Computed values

| compound | symmetry | case | functional | remark | result |
|---|---|---|---|---|---|
| carbon(10-11) surface | R-3 | H-terminated 3.9 Å slab | PBE | - | VBM depth below vacuum 4.71 eV |
| Co2PdNi2(110) surface | I4mm | film 7.1 angstroms in thickness | r2SCAN | - | workfunction 4.73 eV |
| IrCoGeSi | P21 | neutral Si vacancy, 32-atom cell | PBEsol | - | N(E) within ~0.4 eV of E_F 0.580 states/eV per atom; spin polarization ratio near the Fermi energy -20.28 %; M_tot per cell 3.024 μ_B; maximum spin magnetic moment on a single atom 0.520 μ_B |
| Pt4CuAl10 | I4/mmm | neutral vacant Pt site (site 1 of 2), relative to the pure elements, supercell of 30 atoms | PET-MAD-S 1.6 (machine-learned potential) | - | formation energy 3.91 eV |
| cesium hexafluorosilicate(110) surface | Fm-3m | film 6.3 angstroms in thickness | HSE06@PBE | - | theoretical min. direct gap 8.409 eV |
| rock-salt PbSe | Fm-3m | (001) surface, 18.3 Å film | PBEsol | - | VBM depth below vacuum 4.47 eV |
| CoCdAs | P4/nmm | (100) surface, 10.0 Å film | PBE | doubtful | workfunction 4.31 eV |
| indium monoselenide(001) surface | Pnnm | film 8.3 angstroms in thickness | PBEsol | - | VBM depth below vacuum 5.38 eV |